Simulation summary

We ran PBEsol+DMFT on the (11-20) surface of MgYNi2Ga2 (P-3m1) (4.2 Å film) and found that its computed band gap is 0.00 eV.
When Tl4CdHgSe4 (P2/m, monoclinic) is calculated with DFT-LDA, the computed band gap is 0.00 eV.
We ran rev-vdW-DF2 on a (110)-oriented Pd2P surface (Cmc21, orthorhombic) (7.9-Å-thick slab) and found that its computed band gap is 0.00 eV.
We ran HISS on the (110) surface of Heusler HfPd2Sn (Fm-3m) (11.5 Å film) and found that its computed band gap is 0.00 eV.